Crystal; Case; Method; Remark; Result
isolated system of one neutral oxygen atom and one neutral zinc atom; classical trajectories on the repulsive branch of the lowest potential curve found, at the stated c.m. energy; scalar-relativistic r2SCAN; not checked against measurements; "cross section for momentum transfer at an energy of 100 eV 2.23 Å²; cross section for momentum transfer at an energy of 300 eV 1.27 Å²; cross section for momentum transfer at an energy of 1000 eV 0.617 Å²; cross section for momentum transfer at an energy of 3000 eV 0.279 Å²"
isolated system of one neutral chlorine atom and one neutral palladium atom; classical trajectories on the repulsive branch of the lowest potential curve found, at the stated c.m. energy; scalar-relativistic PBE0; not checked against measurements; "cross section for momentum transfer at an energy of 100 eV 3.74 Å²; cross section for momentum transfer at an energy of 300 eV 2.35 Å²; cross section for momentum transfer at an energy of 1000 eV 1.27 Å²; cross section for momentum transfer at an energy of 3000 eV 0.617 Å²"
isolated system of one neutral sodium atom and one neutral bismuth atom; classical trajectories on the repulsive branch of the lowest potential curve found, at the stated c.m. energy; scalar-relativistic Hartree-Fock; not checked against measurements; "cross section for momentum transfer at an energy of 100 eV 4.06 Å²; cross section for momentum transfer at an energy of 300 eV 2.45 Å²; cross section for momentum transfer at an energy of 1000 eV 1.24 Å²; cross section for momentum transfer at an energy of 3000 eV 0.613 Å²"
isolated system of one neutral iodine atom and one neutral tungsten atom; classical trajectories on the repulsive branch of the lowest potential curve found, at the stated c.m. energy; scalar-relativistic LDA; not checked against measurements; "cross section for momentum transfer at an energy of 100 eV 5.77 Å²; cross section for momentum transfer at an energy of 300 eV 3.73 Å²; cross section for momentum transfer at an energy of 1000 eV 2.13 Å²; cross section for momentum transfer at an energy of 3000 eV 1.20 Å²"
isolated system of one neutral germanium atom and one neutral xenon atom; classical trajectories on the repulsive branch of the lowest potential curve found, at the stated c.m. energy; scalar-relativistic ωB97M-V; not checked against measurements; "cross section for momentum transfer at an energy of 100 eV 5.09 Å²; cross section for momentum transfer at an energy of 300 eV 3.10 Å²; cross section for momentum transfer at an energy of 1000 eV 1.71 Å²; cross section for momentum transfer at an energy of 3000 eV 0.892 Å²"
isolated system of one neutral palladium atom and one neutral tantalum atom; classical trajectories on the repulsive branch of the lowest potential curve found, at the stated c.m. energy; scalar-relativistic Hartree-Fock; not checked against measurements; "cross section for momentum transfer at an energy of 100 eV 4.89 Å²; cross section for momentum transfer at an energy of 300 eV 3.27 Å²; cross section for momentum transfer at an energy of 1000 eV 1.95 Å²; cross section for momentum transfer at an energy of 3000 eV 1.11 Å²"
an isolated pair of neutral Rb and Ag atoms; lowest electronic state found, classical scattering by the repulsive part of the potential, by centre-of-mass energy; scalar-relativistic LDA; not checked against measurements; "cross section for momentum transfer at an energy of 100 eV 4.75 Å²; cross section for momentum transfer at an energy of 300 eV 3.05 Å²; cross section for momentum transfer at an energy of 1000 eV 1.74 Å²; cross section for momentum transfer at an energy of 3000 eV 0.908 Å²"
isolated system of one neutral sodium atom and one neutral thallium atom; classical trajectories on the repulsive branch of the lowest potential curve found, at the stated c.m. energy; scalar-relativistic MP2; not checked against measurements; cross section for momentum transfer at an energy of 100 eV 3.95 Å²
isolated system of one neutral potassium atom and one neutral barium atom; classical trajectories on the repulsive branch of the lowest potential curve found, at the stated c.m. energy; scalar-relativistic CCSD(T); not checked against measurements; "cross section for momentum transfer at an energy of 100 eV 5.28 Å²; cross section for momentum transfer at an energy of 300 eV 3.04 Å²; cross section for momentum transfer at an energy of 1000 eV 1.48 Å²; cross section for momentum transfer at an energy of 3000 eV 0.725 Å²"
an isolated pair of neutral Li and Cd atoms; lowest electronic state found, classical scattering by the repulsive part of the potential, by centre-of-mass energy; scalar-relativistic CCSD(T); not checked against measurements; "cross section for momentum transfer at an energy of 100 eV 2.12 Å²; cross section for momentum transfer at an energy of 300 eV 1.09 Å²; cross section for momentum transfer at an energy of 1000 eV 0.463 Å²; cross section for momentum transfer at an energy of 3000 eV 0.186 Å²"
isolated system of one neutral xenon atom and one neutral cesium atom; classical trajectories on the repulsive branch of the lowest potential curve found, at the stated c.m. energy; scalar-relativistic MP2; not checked against measurements; "cross section for momentum transfer at an energy of 100 eV 7.24 Å²; cross section for momentum transfer at an energy of 300 eV 4.24 Å²"
isolated system of one neutral selenium atom and one neutral hafnium atom; classical trajectories on the repulsive branch of the lowest potential curve found, at the stated c.m. energy; scalar-relativistic Hartree-Fock; not checked against measurements; "cross section for momentum transfer at an energy of 100 eV 4.88 Å²; cross section for momentum transfer at an energy of 300 eV 3.07 Å²; cross section for momentum transfer at an energy of 1000 eV 1.71 Å²; cross section for momentum transfer at an energy of 3000 eV 0.955 Å²"